Calculated properties

formula & functional & energy change on exchange with a surface atom [eV] \\
\hline
isolated Ag adatom on Al(110) & r2SCAN+rVV10 & -0.151 \\